DFT results

| compound | space group | case | method | remark | result |
|---|---|---|---|---|---|
| wurtzite AlN with Lu on 16.7% of the cation sites | - | stress-free, one quasi-random Al40Lu8N48 cell | r²SCAN+rVV10 | - | static permittivity perpendicular to c (at fixed strain) 8.59; static permittivity along c (at fixed strain) 10.68 |
| CH3C(O)CHC(CH2)O/CoSi(100) adsorption system (Co/Si-terminated, precovered with 15.4 Si atoms nm⁻²) | - | 1.17 nm² cell | optB88-vdW//rev-vdW-DF2 | the same calculation in rev-vdW-DF2 missed its lab check on clean surfaces; the surface itself rearranges; an adsorbed state may be short-lived | formation energy (against CH4(g), H2O(g) and H2(g)) 3.72 eV; change in adsorption energy from the clean surface (positive if weaker) -0.02 eV |
| a Si dangling bond (backed by three O) near the interface of SiO2 on Si0.5Ge0.5(001) strained to Si | - | 3.2 Å into the amorphous SiO2 from interface 2 | HISS | one site in one model; the same calculation in HSE06 missed its lab check | effective correlation energy U (charge 0) 1.63 eV |
| Hf0.5Zr0.5O2/SiO2/(001) Si heterostructure | - | Si atom (bonded to 3 Si at 2.35 to 2.42 Å; 0.0 Å from the defect's centre; 0.4 Å into the Si from the Si/SiO2 interface at the channel's lower face) at a Si dangling bond (backed by three Si) (charge -1; 0.4 Å into the Si from the Si/SiO2 interface at the channel's lower face) in a stack | PBEsol ΔSCF on HSE06 geometries | atoms' shifts narrowly missed their lab check; one small model of the interface; the frozen core made Si's shifts 12% too large in test molecules | core-level Si 2p binding-energy shift (relative to the same atom without the defect) -1.17 eV; initial-state part of the Si 2p shift (relative to the same atom without the defect) -0.91 eV; final-state (screening) part of the Si 2p shift (relative to the same atom without the defect) -0.26 eV |
| TiN | Fm-3m, cubic | in tension along [111], other stresses relaxed | r²SCAN | past the first instability in r2SCAN | transverse strain (perpendicular to the load and to [1-10], at 32.5% tensile strain) -3.7 %; transverse strain (perpendicular to the load and to [1-10], at 35% tensile strain) -3.7 %; transverse strain (perpendicular to the load and to [1-10], at 37.5% tensile strain) -3.8 %; transverse strain (perpendicular to the load and to [1-10], at 40% tensile strain) -3.8 %; transverse strain (perpendicular to the load and to [1-10], at 42.5% tensile strain) -4.0 %; transverse strain (perpendicular to the load and to [1-10], at 45% tensile strain) -4.1 % |
| isolated neutral Li–In diatomic system | - | lowest electronic state found | scalar-relativistic r²SCAN | - | highest occupied orbital energy (0.8 Å apart) -5.05 eV; highest occupied orbital energy (0.9 Å apart) -4.81 eV; highest occupied orbital energy (1 Å apart) -4.65 eV; highest occupied orbital energy (1.1 Å apart) -4.51 eV; highest occupied orbital energy (1.2 Å apart) -4.36 eV; highest occupied orbital energy (1.3 Å apart) -4.22 eV |
| short-circuited capacitor of tetragonal P4mm BaTiO3(001) with Ru-terminated RuAl(001) electrodes | - | 16 cation planes thick, ending in TiO2 below and BaO above, CsCl-type RuAl strained to fit the film, abrupt single-domain model, polarized toward the top interface | RPBE on r²SCAN+rVV10 geometries | not checked against measurements; the electrode is strained by up to 5.9%; carriers spilled into the film in r2SCAN+rVV10, so barriers and fields reflect a pinned band edge, not the interface | out-of-plane electric field in the film (negative if it opposes the polarization) -2.1 MV/cm |
| Si substituting for Mo at the tetragonal MoSi2(110)/N-terminated WC-type TaN(0001) coincidence interface | - | one antisite atom per 0.71 nm², matched at 4:9 surface cells, rotated by 0.1°, TaN strained by 2.8% and 2.5% | PBEsol | the same calculation in r2SCAN missed its lab check; an idealized interface, with no sites tried inside the TaN; the fracture surfaces are metastable | Rice-Wang change in the work of separation per antisite atom (negative if embrittling) (antisite atom on the TaN fracture surface) -2.60 eV |
| amorphous SiO2 with 4.1 OH per nm² | - | C atom (in C3H10N, which has no bond to the surface; bonded to 3 H and N; one of 3 alike) of reacted NMe3 (turned into C3H10N (with H from the slab, with no bond to the surface)), coverage 0.69 per nm² | r²SCAN ΔSCF on r²SCAN+rVV10 geometries | its lab check passed, but had no case like this; one small patch, and a learned potential made the glass; the surface is metastable, as it has a lower form; other products may be lower | core-level C 1s binding energy (from the vacuum level of the adsorbate-free surface, calibrated to one measured line) 292.22 eV |
| clean Cu(111) | - | reaction HfCp2Cl2 → Hf(C5H5)2Cl* + Cl* (HfCp2Cl2 = dichlorobis(cyclopentadienyl)hafnium), 0.88 nm² cell, gas at 10 Pa | transition-state theory on optB88-vdW//r²SCAN+rVV10 | r2SCAN+rVV10 missed its lab check on sticking probabilities; the product can fall back, so it assumes a further step that takes 1 s | log10 of the net rate per site in s⁻¹, ignoring competing reactions (150 °C) -8.2; log10 of the net rate per site in s⁻¹, ignoring competing reactions (250 °C) -9.2; log10 of the net rate per site in s⁻¹, ignoring competing reactions (350 °C) -9.8; log10 of the net rate per site in s⁻¹, ignoring competing reactions (450 °C) -10.3 |
| V_O–N complex near the a-HfO2/a-InGaZn4O7 interface | - | 1.8 Å into the amorphous InGaZn4O7 from interface 1 | r²SCAN | one site in one model; the glass itself may hold the carrier; includes a wider rearrangement of the stack; the same calculation in HSE06 missed its lab check | transition level above valence band of amorphous InGaZn4O7 (+4/+3) 0.72 eV; transition level above valence band of amorphous InGaZn4O7 (+3/-1) 1.25 eV |
| Ge(110) surface covered with adsorbed hydrogen | - | reaction BH3(g) + H* → BH2* + H2(g) (exchange with a surface group; the two bonds swap partners) at a surface Ge atom, 1.36 nm² cell | ωB97M-V//r²SCAN+rVV10 | not checked against measurements | reaction energy (from the separated reactants to the separated products) 0.29 eV |
| dissociation of FeCl(CO)⁺ into FeCl and CO⁺ in the gas phase | - | - | ωB97M-V//ωB97X-D3(BJ) | not checked against measurements; a ground state's spin is unsure | dissociation energy at 0 K 7.75 eV |
| amorphous Si3N4 with 4.3 NH2 and 4.3 NH per nm² | - | reaction N-H* + MoCl5 → N-MoCl4* + HCl at a full inhibitor layer of acetic acid (bound by AcOH + NH2* → C2H3O2* + NH3; 4.3 per nm²), 1.16 nm² cell | r²SCAN+rVV10 | not checked against measurements; its edge-sharing tetrahedra may be unusually reactive; one patch of a glass that a learned potential made; the by-product is still bonded; the slab has a lower form | reaction energy (from the separated reactants to an intermediate that still holds the by-product) -0.89 eV |
| loss of one H atom from adsorbed CH3CHCHCH2 to the Ru(0001) surface, leaving CH2CHCHCH2* and H* | - | - | r²SCAN+rVV10//rev-vdW-DF2 | not checked against measurements | reaction energy (each species adsorbed separately) -0.55 eV |
| baddeleyite-type HfO2 | - | manganese atom occupying a hafnium lattice site (Mn_Hf), charge -2, spin 5/2, about C1 symmetry, nucleus: Hf with 7 O at 1.96 to 2.28 Å, 3.83 Å from the atom with the most spin | HSE06 | - | net spin on the atom (in its Voronoi cell) 0.009 electrons; net d spin on the atom (in its PAW sphere) 0.009 electrons |
| a shorted capacitor of tetragonal (P4mm) BaTiO3 (001) between Ag(001) electrodes | - | 17 cation planes thick, ending in TiO2, fcc Ag strained to fit the film, abrupt single-domain model | TASK on r²SCAN+rVV10 geometries | the same calculation in r2SCAN+rVV10 missed its lab check; sensitive to the k-mesh; sensitive to spin; carriers spilled into the film in r2SCAN+rVV10, so barriers and fields reflect a pinned band edge, not the interface; includes any change in the interface's bonding | change in the electron barrier on polarization switching (pointing away from the electrode minus toward it) 0.07 eV |
| gas-phase reaction Ta(NtBu)(NEt2)3 + HF → Ta(NtBu)F(NEt2)2 + HNEt2 | - | - | PBE0-D3(BJ) | - | magnitude of the transition state's imaginary frequency 230 cm-1; F-H distance in the transition state (breaking bond) 1.088 Å; Ta-N distance in the transition state (breaking bond) 2.125 Å; N-H distance in the transition state (forming bond) 1.340 Å; Ta-F distance in the transition state (forming bond) 2.700 Å |
| BHCl + Cl⁺ + 2e⁻ channel in the electron ionization of gas-phase BHCl2 | - | - | PBE0-D3(BJ)//ωB97X-D3(BJ) | not checked against measurements | thermochemical threshold energy at 0 K 18.14 eV |
| Tl substituting for Au at the Σ7 (321)[-111] symmetric tilt grain boundary in fcc Au | - | one Tl atom per 0.32 nm² of boundary, pulled along its normal at 0 K with the lateral lattice held, 44-site bicrystal 5.1 Å across at its narrowest with boundaries 12 Å apart | RPBE | not checked against measurements | last normal stress before it first gives way 0.9 GPa |
| one additional F atom incorporated in an amorphous Ru50Ta50 matrix | - | in one cell, at the highest saddle of the easiest endless path, with nearby atoms Ta 2.08, Ta 2.08, Ta 2.17, Ta 2.57, Ta 2.63 Å away | r²SCAN | a learned potential made the glass | imaginary vibrational frequency of F in the fixed host (lowest of three modes) 108 cm⁻¹; vibrational frequency of F in the fixed host (middle of three modes) 317 cm⁻¹; vibrational frequency of F in the fixed host (highest of three modes) 540 cm⁻¹ |
| gaseous TeHCl⁺ | - | doublet, cation of: chlorohydridotellurium | ωB97X-D3(BJ) | - | harmonic wavenumber (mode 1 of 3 in ascending order) 461 cm-1; harmonic wavenumber (mode 2 of 3 in ascending order) 715 cm-1; harmonic wavenumber (mode 3 of 3 in ascending order) 2175 cm-1 |
| wurtzite GaN | - | lithium atom occupying a gallium lattice site (Li_Ga), net spin 3 μB at charge +1 and 2 μB at charge 0 | r²SCAN | the same atoms are lower as another defect; the spin is unsure; one charge would lose its carrier to a band | mass-weighted displacement ΔQ between the charge states (+1/0) 0.73 amu^½ Å; largest displacement of an atom between the charge states (+1/0) 0.09 Å |
| clean Si(001)-(2×1) surface | - | band of the bend of SiH bonded to three Si (2 modes per cell) at the reacting site after the step SiHCl3(g) → SiCl3* + H* (at the two atoms of one dimer (bare Si and bare Si)), 2.4 nm² cell | PBEsol | the product may have lower forms | harmonic wavenumber (intensity-weighted mean) 579 cm-1 |
| amorphous Si40C44H60 (SiC:H, [H] = 42 at.%) | - | reaction Si-Si + HCl → Si-Cl + H-Si of one molecule with one Si-Si bond, at one 2.28 Å bond picked for a low transition state, with the attacked Si bonded to 2 C and 2 Si, and the leaving Si to 3 C and 1 Si at angles of 103°, 112° and 117° to the bond, at the transition state | r²SCAN+rVV10 | the glass is a bond-switching model; other bonds change too | Bader charge of the attacked Si 1.69 e; Bader charge of the leaving Si 2.38 e; Bader charge of the molecule's Cl -0.58 e; Bader charge of the transferred H -0.44 e |
| nitrogen substituting for oxygen in amorphous indium gallium oxide with In:Ga = 1:2 | - | at an O site originally bonded to Ga at 1.81 Å, Ga at 1.86 Å, In at 2.06 Å, Fermi level at the conduction band minimum, against ½N2 and ½O2 | DD-PBE0 | a learned potential made the glass; not checked against measurements, and a related check on crystals missed; one site in one model | formation energy (charge +1) 6.42 eV; formation energy (charge -1) 3.59 eV |
| a-In-Zn-O (cation ratio In:Zn = 1:1) | - | O atom (bonded to 2 In and 2 Zn; 3.02 Å from the defect) at an O vacancy holding one H (charge +1; as H on metal; the missing O was bonded to 3 In and 1 Zn; nearest metals In at 2.0 Å, In at 2.3 Å, In at 2.5 Å, Zn at 2.6 Å and Zn at 2.6 Å) | r²SCAN | such values missed their lab check; a learned potential made the glass | quadrupole coupling C_Q of ¹⁷O -2.12 MHz; field-gradient asymmetry η 0.77 |
| isolated neutral Mn–Sb diatomic system | - | lowest electronic state found | scalar-relativistic r²SCAN | - | highest occupied orbital energy (1.3 Å apart) -5.09 eV; highest occupied orbital energy (1.4 Å apart) -5.00 eV; highest occupied orbital energy (1.5 Å apart) -4.78 eV; highest occupied orbital energy (1.6 Å apart) -4.66 eV; highest occupied orbital energy (1.8 Å apart) -4.37 eV; highest occupied orbital energy (2 Å apart) -4.33 eV |
| product complex of the gas-phase reaction Si(CH3)2(N(CH3)2)2 + Si(OCH3)(OSiH3)3 → Si(CH3)2(OCH3)(N(CH3)2) + Si(OSiH3)3(N(CH3)2) | - | singlet; second reactant: a molecular model of a methoxy group; surface modeled: silica | PW6B95-D3(BJ)//ωB97X-D3(BJ) | not checked against measurements | enthalpy at 298 K relative to the separated reactants -38.2 kJ/mol |
| acid hydrolysis of the Ga–Sb bond in the GaSb cluster model Ga(OH)2(H2O)-SbH2 by aqueous H3O⁺ | - | 3 further explicit waters, etchant at 1 mol/L, hydrolysis | ωB97M-V/SMD//B3LYP-D4 | this method missed its lab check; the metal has fewer neighbors than in many solids, so may react far more easily than its film; the metal may hold too few waters; ωB97M-V's barriers on metals are below measured ones | Gibbs energy barrier at 25 °C (largest rise from the reactants or any minimum reached first) 97.4 kJ/mol; log10 of the Eyring rate per bond in s⁻¹ (25 °C, 1 mol/L of etchant) -4.3 |
| amorphous In-Ga-Zn oxide (In:Ga:Zn = 4:1:1) | - | In atom (bonded to 6 O; 2.43 Å from the defect) at interstitial H (charge -1; as a hydroxyl; nearest metals In at 2.4 Å, Zn at 2.6 Å, In at 2.8 Å, In at 2.8 Å and In at 3.1 Å) | r²SCAN | not checked against measurements; a learned potential made the glass; metals trap two of the electrons, and in HSE06 such forms are almost never as stable as charge +1; includes a lasting rearrangement of the glass; without the cell's charged background, about 0.2 eV higher per unit of positive charge; with the core hole its sign may differ | initial-state In 1s binding-energy shift (relative to its element's mean in the defect-free film) -0.20 eV; initial-state In 1s binding-energy shift (relative to the same atom without the defect) -0.14 eV |
| Ir | Fm-3m, cubic | in shear on (001) along [110], other stresses relaxed | r²SCAN | - | volume change (at 1.4% shear strain) 0.0 %; volume change (at 3.5% shear strain) 0.1 %; volume change (at 7% shear strain) 0.5 % |